Formula  System  Theory  Remark  Average inverse relaxation time for phonon-defect scattering at 2 THz (mass term only) [ns⁻¹]  Average inverse relaxation time for phonon-defect scattering at 3 THz (mass term only) [ns⁻¹]  Average inverse relaxation time for phonon-defect scattering at 4 THz (mass term only) [ns⁻¹]  Average inverse relaxation time for phonon-defect scattering at 6 THz (mass term only) [ns⁻¹]  Average inverse relaxation time for phonon-defect scattering at 8 THz (mass term only) [ns⁻¹]  Average inverse relaxation time for phonon-defect scattering at 12 THz (mass term only) [ns⁻¹]
3C-carborundum  Y-for-Si substitution, 1×10²⁰ cm⁻³ of defects in the -1 charge state, neglecting phonon-carrier scattering  HSE06 (partly with r²SCAN force constants) + T-matrix and Boltzmann transport  the same calculation in r2SCAN missed its lab check on dopants that give free carriers; from a small supercell, whose images affect the defect strongly  0.37  2.5  13  260  100  55